DFT results

Crystal  Symmetry  Functional  Remark  Result
Nb4Mn  I4/m  PET-MAD-S 1.6 (machine-learned potential)  -  V/N 16.5 Å³/atom
WRu2Ni  P4/mmm  HSE06  -  lowest q = 0 optical phonon frequency ν_opt (minus sign if imaginary) 103.8 cm-1
NbCoSi  P4/nmm  r²SCAN  -  bulk resistivity at room temperature 26.3 uOhm cm
Ca2AgMg  Amm2  HSE06  without LO-TO splitting  ω_max(Γ) 226 cm-1